compound  symmetry  system  functional  remark  result
Cd5Se2Te3  Imm2  (100) surface, 9.0 Å film  PBEsol  -  specific surface energy 0.28 J/m²
ZrTi3W2Si4  Amm2  -  PET-OMAD-S (machine-learned potential)  -  G_VRH 111.7 GPa; E_Hill 276.5 GPa; highest Gamma-point phonon wavenumber of the calculated cell 494.2 cm^-1; mixing enthalpy with respect to P4/mbm Ti2WSi2 and P4/mbm Zr2WSi2 19.66 meV per atom; Poisson's ratio (Hill) 0.237; polycrystalline longitudinal sound velocity 6.400 km s⁻¹
RuRh2Al3  P4/mmm  neutral Al vacancy (14-fold site), 24-atom cell  PBEsol  -  density of states within about 0.4 eV of the Fermi energy 0.518 states/eV per atom
PdSn  -  thin film exposing the (110) face, ca. 10 Å thick  HSE06  -  calculated band gap 0.00 eV
marcasite-type osmium ditelluride(010) slab  -  12.8 Å slab  HSE06  -  electron affinity (EA) 4.77 eV
KGeTe3  No. 2  -  r2SCAN+rVV10  doubtful  hole effective mass (harmonic mean over directions) 0.470 m₀
Y8GaAl2  No. 2  neutral Ga_i center, supercell of 33 atoms  rev-vdW-DF2  -  density of states within about 0.4 eV of the Fermi energy 1.026 states/eV per atom
Hf2NbSiC4  Pmc21  neutral Hf vacancy (site 1 of 2), 32-atom cell  r2SCAN  -  average outward breathing displacement of the defect's nearest neighbours 0.127 Å; maximum atomic displacement in the host lattice 0.181 Å